DFT results

compound  symmetry  case  theory  remark  formation energy [eV]
Hf3TaNi2  Fmm2, no. 42  neutral nickel antisite on the hafnium site (NiHf) (next to 7 Hf, 4 Ni and 4 Ta), vs. pure elements, 36 atoms/cell  LDA  doubtful: it includes the strain energy of another functional's geometry  0.7
ZnGaBi  F-43m  neutral Ga vacancy, 24-atom cell, from the pure elements  optB88-vdW  doubtful  0.3
Mg5Zn4Al4  P-1  neutral Zn-on-Mg antisite (4-fold site), 26-atom cell, from the pure elements  optB88-vdW  doubtful: it includes the strain energy of another functional's geometry  -0.1
Al5NAs4  Cm, no. 8  neutral arsenic antisite on the aluminum site (AsAl) (site 2 of 5), vs. pure elements, 50 atoms/cell  HSE06  doubtful: it includes the strain energy of another functional's geometry  2.8
LaBiO2Te  I4mm, no. 107  neutral lanthanum vacancy (VLa), vs. pure elements, 25 atoms/cell  MACE-MPA-0 (machine-learned potential)  doubtful: the cell, or its vacuum, may be too small for this result  7.6
Hf4Ru7Ge6  Im-3m  neutral Ru-on-Hf antisite, 34-atom cell, from the pure elements  PBEsol  -  3.6
TiPt4Pd3Si8  Pm  neutral Si-on-Pt antisite (site 4 of 4), 32-atom cell, from the pure elements  HSE06  doubtful: it includes the strain energy of another functional's geometry  3.2
BaIr2Sn2  I4/mmm, no. 139  neutral barium vacancy (VBa), vs. pure elements, 25 atoms/cell  MS-B86bl  doubtful: it includes the strain energy of another functional's geometry  3.2
Mg6RhIn2  P31m, no. 157  neutral indium vacancy (VIn), vs. pure elements, 54 atoms/cell  vdW-DF2  doubtful: it includes the strain energy of another functional's geometry  0.4
ZrMoZn4  F-43m  neutral Zn-on-Zr antisite, 24-atom cell, from the pure elements  PBEsol  -  2.8
W3SnS7Se  P3m1, no. 156  neutral interstitial fluorine atom (F(i)), vs. pure elements, 36 atoms/cell  HSE06  doubtful: it includes the strain energy of another functional's geometry  1.6
Mg15Bi  P-6m2, no. 187  neutral interstitial nitrogen atom (N(i)), in the bismuth-rich limit, using a cell of 32 atoms  r²SCAN  -  -1.9
Pd3AuBi2Sb6  R-3  neutral Bi-on-Au antisite, 48-atom cell, from the pure elements  HSE06  doubtful: it includes the strain energy of another functional's geometry  0.7
ordered Rb0.8K0.2I  Immm, no. 71  neutral rubidium vacancy (VRb) (site 2 of 2), vs. pure elements, 30 atoms/cell  PET-OMat-S (machine-learned potential)  -  2.7
FeCoPtNi5  P4/mmm, no. 123  neutral nickel vacancy (VNi) (next to 4 Fe and 8 Ni), vs. pure elements, 32 atoms/cell  N12  doubtful: it includes the strain energy of another functional's geometry  1.8
MnAu14Ge  Amm2, no. 38  neutral gold vacancy (VAu) (site 5 of 7), vs. pure elements, 32 atoms/cell  r²SCAN  -  0.3
MgHf3N4  Pm-3m, no. 221  neutral nitrogen vacancy (VN) (next to 6 Hf), vs. pure elements, 32 atoms/cell  SCAN  doubtful: it includes the strain energy of another functional's geometry  4.1
Au2Cu2Sn3Bi  P3m1, no. 156  neutral copper antisite on the gold site (CuAu) (next to 3 Bi, 2 Cu and 3 Sn), vs. pure elements, 32 atoms/cell  HSE06  doubtful: it includes the strain energy of another functional's geometry  0.3
Sr4OCl6  P63mc  neutral Cl vacancy (4-fold site), 44-atom cell, from the pure elements  r²SCAN  -  4.9
CdGa5Al5O16  Cm, no. 8  neutral oxygen vacancy (VO) (site 12 of 12), vs. pure elements, 27 atoms/cell  HSE06  -  4.9
Cs3CdCl5  I4/mcm, no. 140  neutral cesium vacancy (VCs) (8-fold site), vs. pure elements, 36 atoms/cell  PET-OMat-S (machine-learned potential)  -  4.0
Bi3Te2Se  P-3m1, no. 164  neutral tellurium antisite on the selenium site (TeSe), vs. pure elements, 36 atoms/cell  rVV10  -  0.4
GaAlAsSb  P3m1, no. 156  neutral gallium antisite on the antimony site (GaSb) (next to 4 Ga), vs. pure elements, 36 atoms/cell  LDA  doubtful: it includes the strain energy of another functional's geometry  1.2
Re4Al11  P-1, no. 2  neutral aluminum vacancy (VAl) (site 4 of 6), in the rhenium-rich limit, using a cell of 30 atoms  r²SCAN  -  2.1